Computed values

According to r²SCAN molecular dynamics, the recoil ejection of OH from the surface of hydroxylated monoclinic HfO2(-111), with 2.3 terminal OH, 2.3 bridging OH and 2.3 H2O per nm² (single 8.088 eV recoil event, entire OH fragment knocked perpendicularly away from the surface, initially held by 1 O–Hf bond with its O atom 0.56 Å lower than the highest atom, lateral cell area 1.31 nm², 0 K) (remark: the fragment may still share charge with the slab where its flight was stopped) has a gain in potential energy (at 50.29 fs) of 4.92 eV, a gain in potential energy (at 59.24 fs) of 5.17 eV, a gain in potential energy (at 70.11 fs) of 5.39 eV and a gain in potential energy (at 81.09 fs) of 5.55 eV.
At the r²SCAN molecular dynamics level, the recoil ejection of WO from the surface of clean monoclinic WO3(001) surface (recoil: 13.67 eV to whole WO, direction: outward normal, W-O bonds to surface: 5, depth of group's W below highest atom: 1.65 Å, cell: 1.08 nm², temperature: 0 K, one trajectory) (remark: may be off, as the trajectory didn't conserve energy well) shows a gain in potential energy (at 179.51 fs) of 8.96 eV, a gain in potential energy (at 218.5 fs) of 9.22 eV, a gain in potential energy (at 260.5 fs) of 9.98 eV, a gain in potential energy (at 311.5 fs) of 10.56 eV and a gain in potential energy (at 356.5 fs) of 10.53 eV.
According to r²SCAN molecular dynamics, one impact of a neutral 25 eV Ar atom on clean (100) surface of MgO (incident along the normal, aimed at a point 0.1 Å from the highest Mg atom, on a line that passes 0.10 Å from Mg at the top and 0.09 Å from O 2.1 Å below the top, slab at 0 K, depths below the host's highest atom, negative above it) (remark: the total energy wasn't well conserved; one trajectory, not a mean) has a gain in potential energy (at 187.1 fs) of 7.86 eV.
At the r²SCAN molecular dynamics level, the recoil ejection of O from the surface of pristine α-Al2O3(1-102) (one trajectory with 13.66 eV imparted along the outward normal to O lying 0.92 Å below the uppermost atom and held to the surface by 4 O-Al bonds, 1.22 nm² surface cell at 0 K) shows a gain in potential energy (at 4.26 fs) of 1.18 eV, a gain in potential energy (at 8.84 fs) of 3.36 eV, a gain in potential energy (at 13.08 fs) of 5.08 eV, a gain in potential energy (at 18.97 fs) of 6.87 eV, a gain in potential energy (at 26 fs) of 8.33 eV and a gain in potential energy (at 32.81 fs) of 9.21 eV.